Simulation summary

Within DFT-HSE06, interstitial Zn diffusion in rhombohedral LaAlO3 (R-3c) (path: the lowest for long-range travel, charge +2) (remark: rough, as the host's stress is far from linear; not checked against measurements) is found to have a lowest principal component of the activation elastic dipole tensor, transition state minus the orientation average of the ground state (positive if the crystal expands) of -9.8 eV, an intermediate principal value of the saddle-point elastic dipole tensor relative to the orientation-averaged ground state (positive = expansive) of -6.4 eV and a highest principal value of the activation elastic dipole tensor (saddle point minus orientation-averaged ground state, positive for expansion) of 28.3 eV.
Within LAK on r2SCAN geometries, an H atom (neighbours In at 1.85 Å (which has 4 O), In at 1.97 Å (3 O); nearest O at 2.43 and 2.56 Å) at an O vacancy with one H 3.1 Å away (charge -1; as H on metal; the missing O was bonded to 3 In; the metals nearest to the vacant site are In at 1.5 Å, In at 2.1 Å, In at 2.4 Å, Zn at 2.4 Å and In at 3.6 Å) in indium zinc oxide (amorphous, 2 In per 1 Zn) (remark: such values missed their lab check, which had only other elements; a learned potential made the glass; it may ionize in a larger cell; metals trap two of the electrons, and in HSE06 such forms are almost never as stable as charge +1; includes a lasting rearrangement of the glass) is found to have a C_Q(²H) of 0.054 MHz and an EFG tensor asymmetry of 0.30.
Within RPA on r2SCAN's orbitals, Ag interstitial in a-Si3N4 (defect charge +1, ensemble average over cells) (remark: not checked against measurements; a learned potential made the glass; a lower path may be missing; the guest binds to a flaw of the glass in some cells; from 1 of 4 cells) is found to have a correction to the r2SCAN barrier for migrating 10 Å from the lowest-energy site of 0.05 eV.
The etch step (*O)SiF3 + HF(g) + HF(g) → *OH + HF(g) + SiF4(g) (HF breaking the last Si-O back bond, with a second HF as the proton's relay; once the site has reacted with 2 HF) on α-SiO2 (quartz) (10-10) with 7.6 vicinal Si–OH per nm² (1.31 nm² supercell) was studied in rev-vdW-DF2//r2SCAN+rVV10 (remark: not checked against measurements), where its E(slab with both reactants co-adsorbed) − E(slab) − ΣE(isolated molecules) equals -1.15 eV, its reaction energy from separated reactants to separated products equals -0.30 eV, its ΔE (separated reactants → adsorbed products) equals -0.73 eV and its E(both gaseous products desorbed) − E(both adsorbed) equals 0.43 eV.
Within r2SCAN ΔSCF on r2SCAN+rVV10 geometries, a C atom (in C2F3O2; bonded to 3 F and C) of reacted CF3COOH (split into C2F3O2 (on Hf) and H (on O)) on clean monoclinic HfO2(-111) surface (θ = 0.76 nm⁻²) (remark: not checked against measurements; other products may be lower) is found to have a C 1s binding energy shift relative to C bonded to 3 F and C in gas-phase CF3COOH of -1.61 eV, a ΔBE_initial-state(C 1s) vs. C bonded to 3 F and C in CF3COOH(g) of -0.41 eV and a ΔBE_final-state(C 1s) vs. C bonded to 3 F and C in CF3COOH(g) of -1.20 eV.
A C atom (in C2H5O; bonded to 3 H and C) of reacted EtOH (split into C2H5O (on Y) and H (on O)) on bare (111) slab of bixbyite-phase Y2O3 (θ = 0.52 nm⁻²) was studied in r2SCAN+rVV10 (remark: other products may be lower), where its C-H bond length (min) equals 1.09 Å, its largest bond length d(C–H) equals 1.10 Å, its length of the C–C bond equals 1.52 Å and its z coordinate relative to the highest non-hydrogen atom of the slab without adsorbate equals 1.9 Å.
Within harmonic transition-state theory on RPBE//rev-vdW-DF2, the reaction Ni(dmap)2* → Ni(CH3N(CH3)CH2C(CH3)O)(dmap)* + H* on Al/Ni-terminated NiAl(110) precovered with 4.9 Al(CH3) per nm² (1.64 nm² cell, dmap: 1-dimethylamino-2-propoxide) (remark: the barrier may be too high, as the path starts above the reactants' lowest state; any barrier to entering the layer is left out) is found to have a log10(reaction probability per collision from the gas) at 300 °C, site blocking by the layer ignored of -41.3.
Within DFT-HSE06, the As–F complex (As_N–F_N) in wurtzite GaN (P63mc) (charge +1, spin 1/2, about C1 symmetry, nucleus: N with 4 Ga at 1.92 to 1.96 Å, 3.37 Å from the atom with the most spin, mean of 2 alike) (remark: this charge is never the stable one; the sign means little, as η is near 1) is found to have an e²Qq/h (¹⁴N) of -0.33 MHz and an asymmetry parameter of the electric-field-gradient (EFG) tensor of 0.98.
Within DFT-r2SCAN, a Ga atom (neighbours O at 1.80, 1.85, 1.98 and 2.07 Å; nearest metal Ga at 2.73 Å; 4.94 Å from the defect) at an O vacancy (charge +1; the missing O was bonded to 3 Ga; nearest metals Ga at 2.1 Å, Ga at 2.5 Å, Ga at 2.6 Å, Zn at 2.7 Å and Ga at 3.5 Å) in amorphous indium gallium zinc oxide with an atomic ratio of In:Ga:Zn = 1:3:2 (remark: a learned potential made the glass; this form is never the stable one in HSE06) is found to have a Ns↑ − Ns↓ in the atom's PAW sphere of 0.025 electrons, a p-projected spin density integrated over the atomic PAW sphere of 0.050 electrons and a nd↑ − nd↓ in the atom's PAW sphere of 0.016 electrons.
gaseous CF3CH2CHF2 (name: 1,1,1,3,3-pentafluoropropane) was studied in binary-encounter-Bethe (BEB) theory on G0W0 levels//ωB97X-D3(BJ) (remark: not checked against measurements), where its ⟨σ_ion v⟩ for Maxwellian electrons at kT_e = 2 eV equals 2.8e-17 m³/s, its ⟨σ_ion v⟩ for Maxwellian electrons at kT_e = 3 eV equals 4.7e-16 m³/s, its ⟨σ_ion v⟩ for Maxwellian electrons at kT_e = 5 eV equals 5.5e-15 m³/s and its ⟨σ_ion v⟩ for Maxwellian electrons at kT_e = 10 eV equals 4.6e-14 m³/s.
Within B3LYP-D4/C-PCM, the aqueous etch step in which H2O cleaves the Ge-Ge bond of Ge(GeH3)2(OH)-GeH3 (cluster model of Ge) with assistance from H3PO4 (reactants plus 3 explicit H2O, etchant conc. 1 M, direct non-adduct route) (remark: this method missed its lab check; ωB97M-V's barriers for Ge and SiGe are far above those from measured etch rates) is found to have a Gibbs free energy increase at 25 °C between the two points that define the ωB97M-V barrier of 144.4 kJ/mol.
A Bi atom occupying a Se lattice site in 2H-MoSe2 was studied in DD-RSH-CAM (remark: this method missed its lab check), where its maximum stable charge state equals 0.00 e and its lowest stable charge state equals -1 e.
The etch step (*N)SiCl3 + HF(g) → *NH + SiCl3F(g) (HF breaking the last Si-N back bond; once the site has reacted with 2 HCl) on β-Si3N4(0001) with 6.0 Cl and 6.0 NH per nm² (1.50 nm² cell) was studied in r2SCAN+rVV10 (remark: includes the strain of a crowded layer; one edge is a state of the slab's back), where its E_HOMO (slab, before reaction, vs. vacuum) equals -6.51 eV, its lowest unoccupied level of the slab relative to the vacuum level before reaction equals -1.89 eV and its highest occupied eigenvalue of the reacted slab, referenced to the vacuum level, with no gas-phase products present equals -6.28 eV.
the reaction of adsorbed Rh(CH2CHCHCH2) with adsorbed O to give adsorbed Rh and adsorbed CH2CHCH(CH2)O on the (100) surface of rhodium was studied in harmonic transition-state theory on RPBE//rev-vdW-DF2 (remark: an earlier saddle may be higher), where its log10 of the forward rate constant in site⁻¹ s⁻¹ at 200 °C and unit coverages equals -9.0, its log10 of the forward rate constant in site⁻¹ s⁻¹ at 300 °C and unit coverages equals -5.3, its log10 of the forward rate constant in site⁻¹ s⁻¹ at 400 °C and unit coverages equals -2.7 and its log10 of the site-normalized backward rate constant in s⁻¹ at unit coverages, 300 °C equals 3.0.
An O atom (neighbours Zn at 1.89 Å (which has 3 O), Zn at 1.95 Å (5 O), Zn at 1.98 Å (5 O); 3.06 Å from the defect) at interstitial H (charge -1; as H on metal; nearest metals Zn at 1.6 Å, Zn at 1.6 Å, Ga at 3.0 Å, Zn at 3.5 Å and Zn at 3.6 Å) in gallium zinc oxide (amorphous, 1 Ga per 2 Zn) was studied in LAK ΔSCF on r2SCAN geometries (remark: not checked against measurements; a learned potential made the glass; usually not the lowest form at this charge; includes a lasting rearrangement of the glass; without the cell's charged background, about 0.2 eV higher per unit of positive charge), where its XPS chemical shift ΔEb of the O 1s level relative to its mean in the defect-free film equals -1.01 eV.
Within PBEsol ΔSCF on HSE06 geometries, an O atom (bonded to 2 Si at 1.63 to 1.64 Å with an angle of 143°; 4.3 Å from the defect's centre; 0.6 Å into the amorphous SiO2 from the Si0.75Ge0.25/SiO2 interface at the channel's upper face) at a Si vacancy with added H (charge 0; spin moment 1 μB; 2.7 Å into the Si0.75Ge0.25 from the Si0.75Ge0.25/SiO2 interface at the channel's upper face) in a stack of HfO2/SiO2/Si0.75Ge0.25(001) (channel strained to Si) (remark: atoms' shifts narrowly missed their lab check; one small model of the interface; the alloy is an ordered stand-in; the mean of any spin-split line) is found to have an O 1s binding energy shift with respect to the same atom without the defect of -0.03 eV.